Simulation summary

r²SCAN run on Ta₃Cu₅ (space group P4/mmm, tetragonal), +0.8% biaxial strain in the (001) plane finished: strain perpendicular to the (001) plane = -1.153 %